Q: What does HSE06 on r²SCAN+rVV10 geometries give for polar orthorhombic (Pca21) Hf0.5Zr0.5O2 with Gd on 6.25% of the cation sites and Ta on 6.25% of the cation sites (stress-free, one Hf14Zr14Gd2Ta2O64 SQS, most favourable unconstrained ferroelectric reversal path identified in a cell of 32 f.u.) (remark: 4f levels left out)?
A: The computed electronic band gap (at the transition state) is 5.53 eV.

Task: estimate the DFT-LDA result for monoclinic (P21/c) ZrO2 with Cr on 18.8% of the cation sites and compensating vacancies on 4.69% of the O sites (stress-free, one quasi-random Zr26Cr6O61 cell) (remark: not checked against measurements).
Answer: computed electronic band gap (counting any defect levels) 0.18 eV

Q: What does GGA-PBEsol give for Al0.75Sc0.25N, layered hexagonal, buckling suppressed by constraint, B dopant on 8.33% of cation sites (in-plane lattice fixed to that of wurtzite (0001) at +3% biaxial strain, one Al32Sc12B4N48 special quasirandom structure) (remark: the same calculation in HSE06 missed its lab check)?
A: The computed electronic band gap (counting any defect levels) is 1.57 eV.

Task: estimate the HSE06 on r²SCAN+rVV10 geometries result for polar orthorhombic (Pca21) ZrO2 with Sc on 6.25% of the cation sites and compensating vacancies on 1.56% of the O sites ((111) film at -1% biaxial strain, one quasi-random Zr30Sc2O63 cell, uniform polarization reversal with oxygen crossing the cation planes, through Pbcm).
Answer: computed electronic band gap (at the transition state) 4.74 eV

Q: What does DFT-LDA give for GaN in the flat-layer P6_3/mmc-type hexagonal structure (planarity imposed), with Zn on 16.7% and Ti on 16.7% of cation sites (no applied stress, one SQS realization with cell contents Ga32Zn8Ti8N48) (remark: the same calculation in HSE06 missed its lab check)?
A: The computed electronic band gap (counting any defect levels) is 0.67 eV.

Q: What does HSE06 on r²SCAN+rVV10 geometries give for polar orthorhombic (Pca21) HfO2 with Y on 12.5% of the cation sites and Nb on 12.5% of the cation sites (stress-free, single Hf24Y4Nb4O64 special quasirandom structure, collective polarization reversal through the Pbcm intermediate with oxygen crossing the cation planes)?
A: The computed electronic band gap (at the transition state) is 4.55 eV.

Task: estimate the GGA-PBEsol result for nitrogen-deficient layered hexagonal Al0.75Sc0.25N (no buckling allowed) with Zn at a cation fraction of 6.25% compensated by vacancies at 2.08% of the nitrogen positions (no applied stress, one SQS realization with cell contents Al33Sc12Zn3N47) (remark: the same calculation in HSE06 missed its lab check).
Answer: computed electronic band gap (counting any defect levels) 0.84 eV

Task: estimate the HSE06 on r²SCAN+rVV10 geometries result for tetragonal ZrO2 (P42/nmc) whose cation sites are 12.5% Al and 6.25% Ge and whose O sites are 3.12% vacant for charge compensation (no applied stress, one SQS realization with cell contents Zr26Al4Ge2O62) (remark: not checked against measurements; the tetragonal cell is distorted, and is tetragonal only on average).
Answer: computed electronic band gap (counting any defect levels) 5.33 eV

Task: estimate the GGA-PBEsol result for wurtzite Al0.83Sc0.17N doped with 4.17% Y on the cation sites (no applied stress, one SQS realization with cell contents Al38Sc8Y2N48) (remark: the same calculation in HSE06 missed its lab check).
Answer: computed electronic band gap (counting any defect levels) 3.60 eV

Task: estimate the r²SCAN result for cation–anion codoped Pca2₁ Hf0.5Zr0.5O2 (V on 12.5% of cation sites, N on 6.25% of anion sites) (no applied stress, one SQS realization with cell contents Hf14Zr14V4O60N4) (remark: not checked against measurements; the polar phase is strongly distorted).
Answer: computed electronic band gap (counting any defect levels) 2.42 eV

Q: What does HSE give for the tetragonal P42/nmc phase of HfO2 with 6.25% of its cations replaced by Y, one adjacent cation plane after another along the c axis of the polar phase, and 1.56% of its O atoms removed for charge neutrality (relaxed lattice, Hf30Y2O63 simulation cell) (remark: not checked against measurements; the tetragonal cell is distorted, and is tetragonal only on average)?
A: The computed electronic band gap (counting any defect levels) is 6.19 eV.

Task: estimate the HSE result for t-ZrO2:Sm (P42/nmc) with 6.25% Sm on the cation sublattice and 1.56% charge-compensating V_O on the O sublattice (no applied stress, one SQS realization with cell contents Zr30Sm2O63) (remark: not checked against measurements; 4f levels left out).
Answer: computed electronic band gap (counting any defect levels) 5.68 eV